| Formula | Symmetry | System | Functional | Remark | Result |
|---|---|---|---|---|---|
| diamond cubic Si | Fd-3m | In on Si's site next to a vacancy of Si, charge -1, spin 1, about D3d symmetry, nucleus: In with 6 Si at 2.83 to 2.85 Å, part of the defect, 2.83 Å from the atom with the most spin | HSE06 | the isotropic part lacks core polarization | ¹¹⁵In HFC tensor principal value closest to zero -367 MHz; ¹¹⁵In A-tensor principal component (middle in magnitude) -377 MHz; largest-magnitude principal value of the ¹¹⁵In hyperfine tensor -377 MHz |
| gas-phase reaction Co(iPr-amd)2 + NH3 → Co(NH2)(iPr-amd) + HiPr-amd | - | iPr-amd: N,N'-diisopropylacetamidinato | PBE0-D3(BJ) | - | magnitude of the imaginary frequency at the transition state 1111 cm-1; d<sub>TS</sub>(N-H), breaking bond 1.311 angstrom; d<sub>TS</sub>(Co-N), breaking bond 2.977 angstrom; forming N-H bond length in the transition state 1.270 angstrom; forming Co-N bond length in the transition state 1.979 angstrom |
| Ru(0001) (clean surface) | - | tricarbonyl(1,3-cyclohexadiene)ruthenium adsorbed on a full inhibitor layer of 3-hexyne (bound by hexyne → C6H9* + ½ H2; 3.2 per nm²), 1.57 nm² cell, gas at 10 Pa | transition-state theory on r2SCAN+rVV10 | not checked against measurements; with estimated vibrations | base-10 logarithm of the equilibrium fractional coverage of the intact adsorbate at 250 °C, without reactions -9.9 |
| (32-52) twin boundary in WC-type WC | - | - | r2SCAN + Landauer transport | this method missed its lab check on pure metals' clean boundaries | AR 5.33 fΩ m²; mean reflection coefficient for electrons 59.3 %; area-normalized Landauer conductance 0.1113 ×10¹⁵ S/m² |
| bare InP(001)(2×4) mixed-dimer surface | - | reaction H2S(g) → SH* + H* (dissociative adsorption; SH goes to the In atom and H to the P atom) at the two atoms of one dimer (bare In and bare P), 2.77 nm² cell | ωB97M-V//r2SCAN+rVV10 | r2SCAN+rVV10 missed its lab check on barriers | E<sub>a</sub> from the adsorbed state 0.57 eV; transition-state energy relative to the separated reactants 0.06 eV; reverse barrier 1.24 eV |
| an isolated pair of neutral Se and Hg atoms | - | lowest electronic state found, relative to the separate atoms | scalar-relativistic PBE0 | not checked against measurements | interaction energy ΔE<sub>int</sub> at 0.35 Å 9323.5 eV; interaction energy ΔE<sub>int</sub> at 0.4 Å 6430.3 eV; interaction energy ΔE<sub>int</sub> at 0.45 Å 4541.0 eV; interaction energy ΔE<sub>int</sub> at 0.5 Å 3234.5 eV; interaction energy ΔE<sub>int</sub> at 0.6 Å 1715.3 eV; interaction energy ΔE<sub>int</sub> at 0.7 Å 985.2 eV |
| gas-phase reaction VBr → V + Br | - | - | PBE0-D3(BJ) | a ground state's spin is unsure | enthalpy of bond dissociation at 298 K 398.2 kJ/mol; entropy change of the reaction at 298 K and 1 bar 91 J/(mol K) |
| BAs | F-43m | in tension along [100], other stresses relaxed | HSE06 on r2SCAN geometries | the same calculation in r2SCAN missed its lab check | theoretical tensile strength (estimated at the strain of the r2SCAN stress peak) 56.2 GPa |
| O vacancy occupied by two H in amorphous In-Ga-Zn oxide with In:Ga:Zn = 2:3:1 | - | 8 sampled sites that can trap electrons, Fermi level at the conduction band minimum | DD-PBE0 | a learned potential made the glass; not checked against measurements | proportion of sites with equilibrium charge state +2 62 %; proportion of sites with equilibrium charge state 0 38 % |
| the intermediate in the aqueous cleavage of the Si-O bond of SiH2(OH)-OSiH3 (a cluster model of hydrogen silsesquioxane) by OH⁻ | - | 3 further explicit waters, etchant at 1 mol/L, associative path; at this point: adduct | B3LYP-D4/C-PCM | - | silicon–oxygen separation along the bond to the leaving group 1.841 angstrom |
| gaseous CF3CHO | - | name: trifluoroacetaldehyde | PBE0-D3(BJ)//ωB97X-D3(BJ) | this method's mean absolute error is over its lab check's limit | adiabatic electron affinity E<sub>ea</sub> 0.59 eV |
| YRhSi | Pnma | r2SCAN structure, axes b < a < c | HSE06 | - | ⟨v<sub>F</sub>⟩ 4.49 ×10⁵ m/s |
| V_O + H near the interface of a-Al<sub>2</sub>O<sub>3</sub> on a-InGa<sub>3</sub>Zn<sub>2</sub>O<sub>8</sub> | - | 5.2 Å into the amorphous Al2O3 from interface 1 | HSE06 | one site in one model; a lower structure may be missing; not checked against measurements | H binding energy relative to interstitial H 4.1 Å into a-Al<sub>2</sub>O<sub>3</sub>, positive if bound, E<sub>F</sub> at the CBM of a-InGa<sub>3</sub>Zn<sub>2</sub>O<sub>8</sub> 0.71 eV |
| amorphous HfO2 on amorphous SiO2 | - | Hf atom (bonded to 6 O at 1.92 to 2.28 Å; 2.9 Å from the defect's centre; 0.4 Å into the amorphous HfO2 from the interface) at interstitial H (charge +1; 2.1 Å into the amorphous SiO2 from the interface) in a stack | PBEsol ΔSCF on HSE06 geometries | atoms' shifts narrowly missed their lab check; one small model of the interface; the frozen core made Hf's shifts 21% too large in test molecules | ΔBE(Hf 4f) vs. the interior mean of defect-free amorphous HfO<sub>2</sub> 0.47 eV; Hf 4f initial-state shift with respect to the average binding energy in the interior of the amorphous HfO<sub>2</sub> without the defect 0.27 eV; total minus initial-state Hf 4f BE shift, both measured from the mean line inside the amorphous HfO<sub>2</sub> with the defect absent 0.20 eV |
| the gas-phase dissociative ionization e⁻ + Rh(CO)(N2) → Rh(N2) + CO⁺ + 2 e⁻ | - | - | ωB97M-V//ωB97X-D3(BJ) | not checked against measurements | minimum energy thermochemically required for the reaction at 0 K 16.12 eV |
| monoclinic HfO<sub>2</sub> | - | substitutional aluminum impurity at the hafnium site (Al<sub>Hf</sub>), net spin 1 μB at charge 0 and 0 μB at charge -1 | r2SCAN | the same atoms are lower as another defect; the host also self-traps holes; from an extrapolated curve; such barriers missed their lab check, and real ones can be far lower | classical barrier for hole capture at charge state -1 (configuration-coordinate diagram) 0.10 eV; non-radiative hole-capture barrier by Marcus theory, starting from charge state -1 0.12 eV |
| gaseous Zr(SH)⁺ | - | cation of: (sulfanyl)zirconium | ωB97M-V//ωB97X-D3(BJ) | - | lowest-energy spin multiplicity 3 |
| hydrogen-passivated Si<sub>0.5</sub>Ge<sub>0.5</sub>(100)-2×1 surface (one H on each dimer atom) | - | O atom (in C4H12HfO4; bonded to C and Hf; O-C 1.40 Å, O-Hf 1.95 Å) of reacted Hf(OMe)4 (inserted into a surface Ge-Si bond), coverage 0.82 per nm² | HSE06 ΔSCF on r2SCAN+rVV10 geometries | its lab check passed, but had no case like this; one random arrangement of the alloy; other products may be lower | O 1s binding energy (referenced to the vacuum level of the adsorbate-free surface, calibrated to one measured line) 535.88 eV |
| reaction Nb(N(CH3)2)5(g) + 2/3 Si3H8(g) → NbSi2(s) + 5 CH3NCH2(g) + 31/6 H2(g) | - | - | CCSD(T) with measured sublimation enthalpies and rev-vdW-DF2's formation energy of the solid | - | heat of reaction at 298 K (ΔH) 3.08 eV |
| wurtzite InN | - | silicon interstitial (Si<sub>i</sub>), with the pure elements as reservoirs | rev-vdW-DF2 with HSE06 band edges | an unsure finite-size correction; a lower state may be missing; not checked against measurements | formation energy for E<sub>F</sub> in the middle of the band gap -0.86 eV; defect charge state q (E<sub>F</sub> at midgap) 4 e |
| freestanding (101)-oriented Hf<sub>0.5</sub>Zr<sub>0.5</sub>O<sub>2</sub> thin film 8 cation layers thick, cut from the ferroelectric orthorhombic Pca2_1 phase | - | polar axis c, Hf and Zr in alternate planes, with 1 × (Cl⁻ added on the positive face and H⁺ added on the negative face) per 37 Å² cell | PBEsol on r2SCAN+rVV10 geometries | not checked against measurements; sensitive to the arrangement of H | vacuum level difference between the polar faces (positive minus negative) 1.27 eV |
| Ti | P6<sub>3</sub>/mmc | shear displacement of 1/3[1-100] across the (0001) slip plane, under 2% compressive biaxial strain in the plane | r2SCAN | not checked against measurements; this method probably overstates the magnetism | unstable stacking energy, atoms relaxed only perpendicular to the fault plane 444 mJ/m²; fractional slip displacement at the energy maximum, relaxed only along the plane normal 0.74; ideal shear strength (atoms relaxed only normal to the slip plane) 6.31 GPa; GSFE at full slip (normal relaxation only) 331 mJ/m² |
| (2×1)-reconstructed Ge(100) surface with each dimer atom capped by a single H | - | ordered monolayer of the alkene C14H28 (Ge-H* + R-CH=CH2 → Ge-CH2CH2R*, R = dodecyl), 3.13 molecules per nm², 1 per cell | optB88-vdW on rev-vdW-DF2 geometries | not checked against measurements | reaction energy per molecule relative to the uncoated surface and gas-phase molecules (negative = favorable) -2.76 eV |
| gas-phase oxidative addition Rh(hfac)(CO) + NH3 → RhH(hfac)(NH2)(CO) | - | hfac: hexafluoroacetylacetonate | r2SCAN-D4//ωB97X-D3(BJ) | the same calculation in ωB97M-V missed its lab check on transition metals' reaction enthalpies | reaction enthalpy ΔH<sub>r</sub> (298 K) -70.7 kJ/mol |
| α-cristobalite SiO2(101) with 4.9 single silanols per nm² | - | reaction O-H* + HfCp(NMe2)3 → O-Hf(NMe2)3* + CpH (first ligand exchange), 1.63 nm² cell | r2SCAN+rVV10 | not checked against measurements | E<sub>ads</sub> before reaction (negative = bound) -1.09 eV; ΔE<sub>rxn</sub> from the separated reactants to the separated products, at the most favourable site found -0.98 eV |
| gas-phase reaction HfH4 + H2O → HfH3(OH) + H2 | - | - | r2SCAN-D4//PBE0-D3(BJ) | not checked against measurements | ΔrH(298 K) -216.1 kJ/mol |
| bare NiAl(110) surface | - | surface Al atom (bonded to 6 Ni and 4 Al, and to O of the adsorbate; 0.1 Å above the adsorbate-free surface's top heavy atom; one of 2 alike) beside reacted CO2 (split into O (on Al and Ni) and CO (on Ni)), coverage 1.08 per nm² | r2SCAN ΔSCF on r2SCAN+rVV10 geometries | its lab check passed, but had no case like this; other products may be lower | XPS chemical shift of Al 2p3/2 from the substrate component 0.41 eV; Al 2p3/2 XPS shift due to initial-state effects, measured from the substrate's own peak 0.45 eV; relaxation contribution to the Al 2p3/2 chemical shift with respect to the substrate peak -0.04 eV |
| bixbyite In<sub>2</sub>O<sub>3</sub> | - | substitutional iridium impurity at the indium site (Ir<sub>In</sub>), in its lowest form at each charge | HSE06 | not checked against measurements | Ω<sub>rel</sub> for q = +1 with E<sub>F</sub> at the valence-band maximum -5.6 Å³; relaxation volume for q = +1, E<sub>F</sub> at the CBM 0.3 Å³ |
| the gas-phase dissociation TaCl3(NH2)⁻ → TaCl2(NH2) + Cl⁻ | - | - | ωB97M-V//ωB97X-D3(BJ) | not checked against measurements; spin-contaminated; a ground state's spin is unsure | reaction energy for dissociation at 0 K 2.26 eV |
| 3C-SiC crystal (F-43m) with 1.5×10²¹ boron atoms per cubic centimeter incorporated on 3.12% of its carbon sites | - | periodic array of neutral dopants, at the undoped r2SCAN lattice, no spin-orbit coupling | TASK on r2SCAN geometries | not checked against measurements; its carriers are neither clearly free nor bound; the valence band edge is ill-defined | computed mean energy of the majority-spin in-gap impurity band above the valence band maximum 0.10 eV; computed bottom of the majority-spin impurity band in the band gap, measured from the valence band maximum -0.11 eV; computed height of the majority-spin in-gap dopant band top above the VB edge 0.25 eV; majority-spin in-gap impurity band (IB) filling factor 89 %; B character of the majority-spin in-gap impurity band 14 %; contribution of the atoms neighboring B to the majority-spin in-gap impurity band 14 % |
| gaseous AsN | - | name: arsenic mononitride | binary-encounter-Bethe (BEB) theory on Hartree-Fock orbitals with an ωB97M-V threshold | not checked against measurements | electron-impact TICS at 100 eV 5.02 Å²; electron-impact TICS at 200 eV 3.86 Å²; electron-impact TICS at 500 eV 2.21 Å²; electron-impact TICS at 1000 eV 1.33 Å² |
| Cl<sub>2</sub> on the rutile SnO<sub>2</sub>(110) facet, hydroxylated with 4.7 terminal and 4.7 bridging OH per nm² | - | coverage 0.78 per nm², intact | r2SCAN+rVV10 | - | shortest O-H···Cl hydrogen bond length, from surface H to acceptor Cl 2.41 angstrom; largest change in chlorine-chlorine bond length on adsorption 0.044 angstrom |